Calculated properties

Calculations on an O atom (bonded to 2 In and 1 Ga; 3.33 Å from the defect) at an O vacancy holding two H (charge +2; as one H on metal and a hydroxyl; the missing O was bonded to 2 In and 2 Ga; nearest metals Ga at 1.8 Å, In at 2.0 Å, Ga at 2.4 Å, In at 2.6 Å and In at 3.7 Å) in amorphous InGaZnO4 (cooled at 270 K/ps) with HSE06 on r²SCAN geometries (remark: such values missed their lab check; a learned potential made the glass) yield an oxygen-17 quadrupolar coupling C_Q of 6.39 MHz.